Within PBEsol, Ca2TiGeN4 (space group I-4) is found to have a density of 3.884 g/cm³, an average nearest-neighbour interatomic distance of 2.011 Å, an a-axis lattice constant of 5.378 Å, a lattice constant c of 7.588 Å, an average distance between Ge and its 4 nearest neighbours of 1.874 Å and an average distance between Ti and its 4 nearest neighbours of 1.916 Å.